ωB97X-D3(BJ) predicts that gaseous CoBr (name: cobalt monobromide) has a zero-point energy of 0.019 eV and an ω_e of 306 cm-1.
ωB97X-D3(BJ) gives gaseous TaEt⁻ (quartet, anion of: ethyltantalum) a zero-point energy of 1.675 eV, a smallest harmonic wavenumber of 121 cm-1 and a highest harmonic vibrational frequency of 3084 cm-1.
ωB97X-D3(BJ) predicts that gaseous WO(OMe)⁻ (triplet, anion of: methoxooxotungsten) (remark: a ground state's spin is unsure) has a zero-point energy of 1.178 eV, a smallest harmonic wavenumber of 8 cm-1 and a highest harmonic vibrational frequency of 3034 cm-1.
ωB97X-D3(BJ) gives gaseous AgH⁺ (doublet, cation of: silver monohydride) a zero-point energy of 0.068 eV and an ω_e of 1092 cm-1.
ωB97X-D3(BJ) predicts that gaseous Hf(OiPr)3⁻ (singlet, anion of: triisopropoxohafnium) has a zero-point energy of 7.960 eV.
ωB97X-D3(BJ) gives gaseous AlMeI⁻ (singlet, anion of: iodo(methyl)aluminium) a zero-point energy of 0.953 eV, a smallest harmonic wavenumber of 130 cm-1 and a highest harmonic vibrational frequency of 3081 cm-1.
ωB97X-D3(BJ) gives gaseous ZnCl(Me-amd)⁻ (doublet, anion of: chloro(N,N'-dimethylacetamidinato)zinc) a zero-point energy of 3.562 eV.
ωB97X-D3(BJ) gives gaseous PH2(SH)⁻ (doublet, anion of: (sulfanyl)phosphine) a zero-point energy of 0.638 eV, a smallest harmonic wavenumber of 114 cm-1 and a highest harmonic vibrational frequency of 2745 cm-1.
ωB97X-D3(BJ) predicts that gaseous ZrF(OH)⁻ (doublet, anion of: fluoro(hydroxo)zirconium) has a zero-point energy of 0.363 eV.
ωB97X-D3(BJ) predicts that gaseous AlCl2(NiPr2)⁻ (doublet, anion of: dichloro(diisopropylamido)aluminium) has a zero-point energy of 5.392 eV.
ωB97X-D3(BJ) gives gaseous IrO3⁺ (singlet, cation of: iridium trioxide) a zero-point energy of 0.250 eV.
ωB97X-D3(BJ) predicts that gaseous GaMe2(NMe2) (name: (dimethylamido)dimethylgallium) has a zero-point energy of 4.200 eV.
ωB97X-D3(BJ) gives gaseous Mo(iPrCp)2H2⁺ (doublet, cation of: dihydridobis(isopropylcyclopentadienyl)molybdenum) a zero-point energy of 9.762 eV.
ωB97X-D3(BJ) gives gaseous Al(iBu)Cl2 (name: dichloro(isobutyl)aluminium) a zero-point energy of 3.416 eV.
ωB97X-D3(BJ) predicts that gaseous Ru(CO)3(NCMe)⁻ (doublet, anion of: (acetonitrile)tricarbonylruthenium) has a zero-point energy of 1.911 eV.
ωB97X-D3(BJ) gives gaseous Se(OH)(OiPr)⁺ (doublet, cation of: hydroxo(isopropoxo)selenium) (remark: the ion is at best metastable) a zero-point energy of 3.055 eV.
ωB97X-D3(BJ) predicts that gaseous GeCl4(PMe3) (name: tetrachloro(trimethylphosphine)germanium) has a zero-point energy of 3.312 eV.
ωB97X-D3(BJ) predicts that gaseous BH3(py)⁻ (doublet, anion of: trihydrido(pyridine)boron) has a zero-point energy of 3.180 eV.
ωB97X-D3(BJ) gives gaseous TiOI2⁺ (doublet, rearranged, cation of: diiodooxotitanium) a zero-point energy of 0.133 eV.
ωB97X-D3(BJ) predicts that gaseous ZrCl2I⁺ (singlet, cation of: dichloroiodozirconium) has a zero-point energy of 0.094 eV.
ωB97X-D3(BJ) predicts that gaseous VO2 (name: vanadium dioxide) has a zero-point energy of 0.149 eV.
ωB97X-D3(BJ) predicts that gaseous Al(SiH3)Cl⁻ (singlet, anion of: chloro(silyl)aluminium) has a zero-point energy of 0.656 eV, a smallest harmonic wavenumber of 68 cm-1 and a highest harmonic vibrational frequency of 2090 cm-1.
ωB97X-D3(BJ) gives gaseous GaOI⁻ (doublet, anion of: iodooxogallium) a zero-point energy of 0.067 eV.
ωB97X-D3(BJ) gives gaseous Ta(SiMe3)F4⁻ (doublet, anion of: tetrafluoro(trimethylsilyl)tantalum) a zero-point energy of 3.221 eV.